First-principles data

D019 MoIr3, silver dopant on an iridium site, 1 out of 18 by r²SCAN+SOC → average DOS within approximately ±0.4 eV of the Fermi level 0.651 states/eV per atom
Ba3Fe2AlO9 (P-3m1), calcium dopant on a barium site (site 2 of 2), 1 out of 9 by r²SCAN+rVV10 (remark: doubtful: the cells may differ in a second way, such as a distortion that only some of them made, so their differences needn't come from the stated change) → ΔE_sub -0.17 eV
VMo2 (Cmcm) by PET-MAD-S 1.6 (machine-learned potential) → V/N 14.9 Å³ per atom
TaPbSeS (C2/m) by r2SCAN meta-GGA → average DOS within approximately ±0.4 eV of the Fermi level 0.354 states/eV per atom, ΔE_mix vs. P63/mmc TaPbSe2 and P63/mmc TaPbS2 5.004 meV/atom
MgSn2O3 (Pmmn), neutral vacancy on the oxygen sublattice (2-fold site), 24 atoms/cell by r²SCAN+D3(BJ) → average outward displacement of the defect's nearest neighbors -0.006 Å, maximum host-atom displacement 0.071 Å
CsClF6 (R-3), (11-20) surface, 7.9 Å film by HSE06 hybrid DFT → calculated minimum direct energy gap 4.936 eV
Sr2YSbO6(11-20) slab (R-3), film thickness 11.7 Å by HSE06 hybrid DFT → surface formation energy 1.20 J m-2
MgHg4Te5 (Cm) by HSE06 hybrid DFT → calculated widest DOS gap near the Fermi level EF 0.494 eV, calculated energy gap between occupied and unoccupied states 0.494 eV
Pt2Ni5(001) slab (C2/m), film thickness 17.0 Å by SevenNet-l3i5 (machine-learned potential) → surface formation energy 2.38 J m-2
VIr8 (I4/mmm), (110) surface, 11.4 Å film by r2SCAN meta-GGA → surface formation energy 3.02 J m-2
TiNbWAl5 (P4/mmm), iron dopant on a tungsten site, 1 out of 4 by r2SCAN meta-GGA → lattice parameter along the a axis 3.897 Å, cell parameter along the c axis 8.290 Å, mean dopant-site bond length (CN = 12) 2.791 Å, lattice volume change on a per-atom basis -0.328 %
KIrS2(11-20) slab (P-3m1), film thickness 3.7 Å by optB88-vdW → calculated energy gap 0.35 eV